lithium manganese dioxide [Pmmn] by LDA+U -> total magnetic moment per atom 0.00 μ_B/atom
VHfS2Se2, sheet by DFT-LDA -> total magnetic moment per atom 0.17 μ_B/atom
Sc2RuBiO6 [R3], -0.75% biaxial strain in the (0001) plane by DFT (PBE) -> total magnetic moment per atom 0.10 μ_B/atom
Cs2NaNiF6 [Fm-3m] by DFT (PBEsol) -> total magnetic moment per atom 0.10 μ_B/atom
Ag2CoBi [Fm-3m] by r2SCAN meta-GGA -> total magnetic moment per atom 0.50 μ_B/atom
TiPbCSn [P3m1], external pressure of 1 GPa by DFT-LDA -> total magnetic moment per atom 0.08 μ_B/atom
Cs4V2S5 [Cm] by DFT (PBE) -> total magnetic moment per atom 0.36 μ_B/atom
FeAuNi2 [Pmma] by DFT (PBE) -> total magnetic moment per atom 1.08 μ_B/atom
manganous sulfide [P6_3/mmc] by r2SCAN meta-GGA (remark: not the ground state) -> total magnetic moment per atom 2.50 μ_B/atom
Fe2CoMnNi4 [Pmmm] by optB88-vdW -> total magnetic moment per atom 1.57 μ_B/atom
wüstite (iron monoxide), NaCl-type starting structure by DFT (PBEsol) -> total magnetic moment per atom 2.00 μ_B/atom
ThMnSe3 [Cmcm] by r2SCAN meta-GGA (remark: not the ground state) -> total magnetic moment per atom 1.00 μ_B/atom
WCrSiN [Pmm2], at the lattice parameters of WMoSiN by DFT (PBE) -> total magnetic moment per atom 0.27 μ_B/atom
B2 CoFe [Pm-3m] by WC -> total magnetic moment per atom 2.22 μ_B/atom [experiment: saturation moment per atom 2.5 μB (0 K)]
L21 MnRh2Sn by DFT (PBE) -> total magnetic moment per atom 1.20 μ_B/atom [experiment: saturation moment per atom 0.775 μB (Heusler, 5 K)]
NiTa2O6 [P42/mnm], spins alternating (001) planes by DFT-LDA -> total magnetic moment per atom 0.00 μ_B/atom
Cs2Mn3PbF12 [R-3m] by PBE+U -> total magnetic moment per atom 0.72 μ_B/atom
In3MnNi2O9 [Cmcm] by r2SCAN meta-GGA -> total magnetic moment per atom 0.40 μ_B/atom
MgMnSe2 [P-4m2] by DFT-LDA -> total magnetic moment per atom 0.00 μ_B/atom
elemental iron [I4/mmm], (001) in-plane biaxial strain of -1.5%, no out-of-plane cell relaxation by r2SCAN meta-GGA -> total magnetic moment per atom 0.00 μ_B/atom [experiment: Fe (bct, I4/mmm): saturation moment per atom 2.2 μB (40 K, 0.8 nm film on MgO(001), Au capped, polarised neutron reflection)]
SbVS4 [P-6m2], spins antiparallel between neighbouring (0001) planes by DFT-LDA -> total magnetic moment per atom 0.00 μ_B/atom
Rb2MgNiF6 [R-3m] by r2SCAN meta-GGA -> total magnetic moment per atom 0.20 μ_B/atom
CrVO4-type PVO4, FM by DFT (PBEsol) -> total magnetic moment per atom 0.33 μ_B/atom
farringtonite-type Co3P2O8 by r2SCAN meta-GGA -> total magnetic moment per atom 0.23 μ_B/atom
RhCu [P63/mmc], on the lattice of CoCu by r2SCAN+rVV10 -> total magnetic moment per atom 0.22 μ_B/atom
Zr2MnNi3 [P6_3/mmc] by DFT (PBE) -> total magnetic moment per atom 0.00 μ_B/atom
SnMoO4 [Cmmm], (001) plane strained biaxially by +1% by DFT (PBE) -> total magnetic moment per atom 0.32 μ_B/atom
2H-barium manganese trioxide [P6_3/mmc] by DFT (PBEsol) (remark: not the ground state) -> total magnetic moment per atom 0.60 μ_B/atom
VSSe [P-6m2] by DFT-LDA -> total magnetic moment per atom 0.17 μ_B/atom
PdRuCo8 [P2/m], (010) plane strained biaxially by -3% by rev-vdW-DF2 -> total magnetic moment per atom 1.19 μ_B/atom
SrRuO3 [I4/mcm], -2.4% uniaxial strain along [100] by AM05 -> total magnetic moment per atom 0.31 μ_B/atom [experiment: unstrained SrRuO3 (perovskite): saturation moment per atom 0.32 μB (approximate, ground state)]
EuMn2P2 [P-3m1] by DFT (PBEsol) -> total magnetic moment per atom 2.07 μ_B/atom